Zn2Sc2(CN2)5 [C2/m]
functional: PBE
enthalpy of formation: -0.37 eV/atom

Mn-Rh-Ga compound MnRhGa [P6_3/mmc]
functional: r2SCAN
enthalpy of formation: -0.54 eV/atom

chromium osmium silicide Cr2OsSi [F-43m]
functional: r2SCAN
enthalpy of formation: -0.17 eV/atom

Co2Ni2H [P-3m1]
functional: r2SCAN
enthalpy of formation: 0.07 eV/atom

aluminum chromium oxide Al3CrO6 [P-1]
functional: r²SCAN+U
enthalpy of formation: -3.13 eV/atom

MnPdGa [P63/mmc]
functional: r²SCAN+rVV10
enthalpy of formation: -0.52 eV/atom

lithium iron oxide Li3Fe5O9 [P2_1]
functional: r2SCAN
enthalpy of formation: -1.82 eV/atom

iron(IV) fluoride [I4/mmm]
functional: r2SCAN
enthalpy of formation: -2.18 eV/atom

potassium zinc molybdenum fluoride KZnMoF6 [P4/nmm]
functional: r2SCAN
enthalpy of formation: -2.68 eV/atom

cesium silver chloride CsAgCl2 [Cmcm]
functional: PBE
enthalpy of formation: -1.26 eV/atom

lithium rhenium oxide LiRe2O6 [P4_2/mnm]
functional: r2SCAN
enthalpy of formation: -1.78 eV/atom

Hf-Os-Pt-In compound Hf3OsPt4In2 [P4/mmm]
functional: r2SCAN
enthalpy of formation: -0.84 eV/atom